Compound	Symmetry	Functional	CBM effective mass [m0]
cubic lanthanum gallate	-	r2SCAN	0.65
rhombohedral GST124 (GeSb2Te4)	R3m, #160	r2SCAN	0.20
trigonal Li2PbO2	P-3m1, #164	PBE	0.63
BaSnV2O8	C2/m	r2SCAN	3.06